Calculated properties

crystal & symmetry & system & theory & remark & result \\
\hline
aluminium nitride & P6$_3$mc & Bi on N's site at the I2 stacking fault on (0001), q = 0 & PBEsol on r²SCAN geometries & not checked against measurements & ΔE$_{seg}$ (site adjacent to the fault plane, nearest position, negative = segregation favored) -0.413 eV \\
InAs & F-43m & P on As's site at the antiphase boundary on (110), after sliding sideways from the ideal structure, charge 0 & r2SCAN & not checked against measurements & ΔE$_{seg}$ (site adjacent to the fault plane, nearest position, negative = segregation favored) 0.012 eV; minimum segregation energy among sites near the fault, negative if attractive -0.015 eV \\
carborundum & F-43m & interstitial Na at the coherent twin boundary on (111), rotation twin, q = +1 & PBEsol on r²SCAN geometries & not checked against measurements & minimum segregation energy over sites in the planar fault, for the side of the polar fault on which the defect has the lower energy, negative if bound to the fault -1.215 eV \\
Sb in place of one Rh atom 0.8 Å below the Si-terminated MnP-type RhSi(011) surface & - & axes b < a < c, Sb relaxes off the site & rev-vdW-DF2 & this method missed its lab check on pure metals; reference state: a whole plane shifted sideways, so it may depend on the slab's size; reference state: metastable, as a structure with a displaced host atom lies lower & segregation energy E$_{seg}$ with respect to the same type of site at a depth of 3.3 Å (negative if this site is favoured) -1.92 eV \\
elemental ruthenium & Fm-3m & Li on Ru's site at the coherent twin boundary on (111) & r2SCAN & not checked against measurements; the reference site may not be converged & ΔE$_{seg}$ (site adjacent to the fault plane, nearest position, negative = segregation favored) -0.008 eV; minimum segregation energy among sites near the fault, negative if attractive -0.130 eV \\
gold & Fm-3m & Sb on Au's site at the intrinsic stacking fault on (111) & PBEsol on rescaled r²SCAN geometries (VASP) & not checked against measurements & ΔE$_{seg}$ (site adjacent to the fault plane, nearest position, negative = segregation favored) -0.134 eV \\
InSb & F-43m & As on Sb's site at the intrinsic stacking fault on (111), charge 0 & HSE06 on r²SCAN geometries (VASP) & not checked against measurements & ΔE$_{seg}$ (site adjacent to the fault plane, nearest position, negative = segregation favored) 0.009 eV; minimum segregation energy among sites near the fault, negative if attractive 0.006 eV \\
aluminium & Fm-3m & Bi on Al's site at the intrinsic stacking fault on (111) & RPBE on rescaled r²SCAN geometries (VASP) & not checked against measurements & ΔE$_{seg}$ (site adjacent to the fault plane, nearest position, negative = segregation favored) -0.158 eV \\
CoSi(100) slab with one Ge atom substituted at the Si site 3.0 Å below its Co/Si-terminated surface & - & - & RPBE on rescaled rev-vdW-DF2 geometries & the same calculation in rev-vdW-DF2 missed its lab check on pure metals & segregation energy E$_{seg}$ with respect to the same type of site at a depth of 4.4 Å (negative if this site is favoured) -0.03 eV \\
molybdenum & Im-3m & Bi on Mo's site at the coherent twin boundary on (112) & r2SCAN & not checked against measurements & ΔE$_{seg}$ (site adjacent to the fault plane, nearest position, negative = segregation favored) -0.415 eV \\
copper & Fm-3m & Be on Cu's site at the intrinsic stacking fault on (111) & r2SCAN & not checked against measurements & ΔE$_{seg}$ (site adjacent to the fault plane, nearest position, negative = segregation favored) -0.033 eV \\
elemental silicon & P6$_3$/mmc & Se on Si's site at the I3 (T2) stacking fault on (0001), q = 0 & HSE06 on r²SCAN geometries (VASP) & not checked against measurements & ΔE$_{seg}$ (site adjacent to the fault plane, nearest position, negative = segregation favored) 0.123 eV; minimum segregation energy among sites near the fault, negative if attractive -0.007 eV \\